Calculated properties

Task: estimate the r²SCAN+DMFT at 600 K, paramagnetic result for NiTeO3 (space group Pnma) (double counting: following, kelvin: 600).
Answer: E_g (DMFT, paramagnetic) 4.6 eV, largest long-time local moment (z component, paramagnetic DMFT) 1.88 Bohr magnetons and largest DMFT instantaneous local moment m_inst along the spin quantisation axis 1.92 Bohr magnetons